Calculated properties

Ga₂PSb, film, in (010) orientation,, ~7 Å slab cut parallel to {11-20} of the hexagonal parent structure, with B occupying the outermost Ga sites
functional: PBEsol
WF: 5.14 eV

Sc5SnTe5 (space group C2/m), (100) surface, 18.4 Å film
functional: MACE-MPA-0 (machine-learned potential)
surface energy σ: 0.88 J m⁻²

Ca₂MgAsSb (space group Cmc2₁), (100) surface plane, 6.6-Å-thick slab
functional: HSE06
ionization potential (IP): 4.12 eV

NbW₃S₃Se₅ (space group P3m1), N on the S site (site 1 of 3), 1 of 9 replaced
functional: rVV10
substitutional energy: 1.74 eV

ZrTiPd (space group P4/nmm)
functional: PET-OMAD-S (machine-learned potential)
remark: doubtful: it relaxed to a cell whose proportions differ from the given one's by over 8%; without LO-TO splitting
top zone-centre optical mode: 294 1/cm

Ru₂Ir₃Co₂ (space group C2/m)
functional: r2SCAN
formation energy from the elements: 0.06 eV per atom

YFe₄Si₂ (space group P4₂/mnm), (100) surface plane, 3.5-Å-thick slab
functional: PBEsol
WF: 4.53 eV

MgAu5Al (space group P4/mmm), neutral Mg vacancy, 28-atom cell, from the pure elements
functional: HSE06
remark: doubtful: it includes the strain energy of another functional's geometry
ΔEf: 2.16 eV